DFT results

LiIrIn2 in Fm-3m was studied in r2SCAN meta-GGA (remark: not checked against measurements), where its areal ballistic conductance for transport normal to the (001) plane equals 0.780 ×10¹⁵ S/m², its areal ballistic conductance for transport normal to the (110) plane equals 0.759 ×10¹⁵ S/m², its areal ballistic conductance for transport normal to the (111) plane equals 0.771 ×10¹⁵ S/m² and its mean ballistic G/A, averaged over all planes equals 0.770 ×10¹⁵ S/m².
the aqueous equilibrium [Ru(H2O)6]³⁺ + C2F3O2⁻ ⇌ [Ru(C2F3O2)(H2O)5]²⁺ + H2O (ligand, in any protonation state: trifluoroacetate) was studied in r2SCAN-D4/SMD//B3LYP-D4 with 12 explicit outer waters (remark: the same calculation in ωB97M-V/SMD missed its lab check; the method's mean absolute error on like measurements is 1.9 log units), where its log₁₀ K_bind (25 °C) equals 3.5.